Within r²SCAN-D4//ωB97X-D3(BJ), the gas-phase ion-pair formation e⁻ + V(O)Me3 → V(O)Me2⁻ + CH3⁺ + e⁻ (remark: not checked against measurements) is found to have a minimum energy thermochemically required for the reaction at 0 K of 11.33 eV.